DFT results

At the HSE06 level, TlCr2Br6 in No. 162 shows a theoretical least direct gap of 0.20 eV.

At the r²SCAN level, Y3Ni4Ge4 in No. 71 shows a reflectance (450 nm) of 32 %, a reflectance (550 nm) of 46 %, a reflectance (633 nm) of 52 % and a reflectance (650 nm) of 52 %.

According to r²SCAN, Sc5Sb in No. 65 has a volume of 24 Å³ per atom.

At the HSE06 level, ZnSc2F8 in C2/m shows a theoretical least direct gap of 8.49 eV and a theoretical band gap with spin-orbit coupling of 8.32 eV.